DFT results

| Crystal | Symmetry | System | Functional | Remark | Result | observed |
|---|---|---|---|---|---|---|
| InGaPAs | P3m1 | -1.2% biaxial strain in the (0001) plane | PET-OMAD-S (machine-learned potential) | without LO-TO splitting | highest-frequency Γ mode without LO–TO splitting 313 cm^-1 | - |
| Hf3Si3N8 | C2 | - | MACE-MPA-0 (machine-learned potential) | - | G_H 55.73 GPa; Hill-averaged Young's modulus 150.4 GPa; Hill-averaged Poisson ratio 0.350; aggregate compressional wave velocity V_P 5.727 km/s; v_t (polycrystal) 2.753 km/s; θ_D from elastic constants 404.7 K | - |
| ordered Ga0.625Al0.375Se | P3m1 | biaxial ε_∥ = -1%, (0001) plane | PBEsol+D3(BJ) | - | direction-averaged hole mass m_h (harmonic mean) 0.360 m0 | - |
| cobalt | Fd-3m | - | MEAM (force field) | - | compression modulus 181 GPa | Co (P63/mmc): bulk modulus = 183 GPa |
| ordered Zr0.5Ti0.5N | P-6m2 | biaxial ε_∥ = -0.75%, (0001) plane | r2SCAN meta-GGA | - | density of states within about 0.2 eV of the Fermi energy 0.288 states/eV per atom; E_strain 2.653 meV per atom; mean biaxial stress (tension positive) -4.693 GPa | - |
| ordered Ca0.5Sr0.5SnSe3 | Fm-3m | - | SevenNet-l3i5 (machine-learned potential) | - | compression modulus 46 GPa | - |
| ScInO3 | Cc | - | GGA-PBEsol | - | ΔE_f -2.56 eV atom⁻¹ | - |
| Mn2AlSb | P21 | +2% uniaxial strain along [001], other dimensions held | GGA-PBE | - | density of states within about 0.2 eV of the Fermi energy 0.546 states/eV per atom; spin polarisation of the electronic states near the Fermi level -36.82 %; largest on-site spin moment 2.458 Bohr magnetons; E_strain 3.262 meV per atom; axial stress under uniaxial loading (tensile positive) 3.411 GPa | - |
| Li3Fe3MnO8 | R-3m | - | PBE+U | - | a 5.934 angstrom; c 14.68 angstrom | - |
| Al4P2AsSb | Pmm2 | -1% biaxial strain in the (010) plane | GGA-PBEsol | - | E_strain 2.241 meV per atom; mean biaxial stress (tension positive) -1.506 GPa | - |
| ordered In0.5Al0.5P | P3m1 | - | PET-OMat-S (machine-learned potential) | - | ΔE_f -0.40 eV atom⁻¹ | - |
| rutile hafnium oxide | - | - | GGA-PBEsol | - | ΔE_f -3.67 eV atom⁻¹ | HfO2 (phase not stated): formation enthalpy = -271.5 kcal/mol (298 K) |
| NaLaZr2O6 | Imm2 | +3.6% biaxial strain in the (001) plane, other dimensions held | HSE06@PBE | - | theoretical E_g^dir 5.656 eV | - |
| titanium orthosilicate | P-3m1 | at the lattice parameters of HfSiO4 | GGA-PBE | - | average nearest-neighbour interatomic distance 1.763 angstrom; average of the 4 shortest interatomic distances from the Ti site 1.868 angstrom | - |
| magnesium germanium nitride | R3m | biaxial ε_∥ = -0.8%, (0001) plane | GGA-PBEsol | - | strain perpendicular to the (0001) plane 0.316 % | - |
| ordered GaP0.25As0.75 | P-4m2 | - | GGA-PBEsol | doubtful | mean electronic dielectric constant ε_∞ 13.61; long-wavelength index of refraction (isotropic average) 3.689 | GaP0.25As0.75 (alloy, F-43m): refractive index = 3.24 (polycrystal, at 2070 nm, 300 K, Se- or Te-doped, n~1e18 cm-3); GaP0.25As0.75 (alloy): electronic permittivity = 10.087 (single crystal, 87 K, infrared optical measurement) |
| HfTi5N6 | P2/m | biaxial ε_∥ = -2.4%, (001) plane | PET-OMat-S (machine-learned potential) | - | E_strain 17.48 meV per atom; mean biaxial stress (tension positive) -12.06 GPa | - |
| Cs4RhCuC4 | P-3m1 | biaxial ε_∥ = +3%, (11-20) plane | PET-OMat-S (machine-learned potential) | - | V/N 30.4 Å³ per atom | - |
| Ga2AsCl | Pmn21 | biaxial ε_∥ = -2%, (001) plane | GGA-PBEsol | - | theoretical band gap 1.05 eV | - |
| ordered Si0.5Sn0.5 | Pmma | - | DFT-LDA | - | compression modulus 63 GPa | - |
| wurtzite beryllium telluride | P63mc | biaxial ε_∥ = -1.5%, (0001) plane | PET-OMat-S (machine-learned potential) | - | V/N 22.2 Å³ per atom | - |
| La3Ag3Si2Ge | P-6 | biaxial ε_∥ = -0.5%, (0001) plane | r2SCAN meta-GGA | - | V/N 22.9 Å³ per atom | - |
| Heusler Ni2MnSn | Fm-3m | biaxially strained by +1.6% in the (111) plane, cell otherwise fixed | MACE-MPA-0 (machine-learned potential) | - | E_strain 7.450 meV per atom; mean biaxial stress (tension positive) 5.106 GPa | - |
| sulvanite copper niobium sulfide | - | +1% uniaxial deformation along [001] | HSEsol | - | theoretical band gap 2.65 eV | - |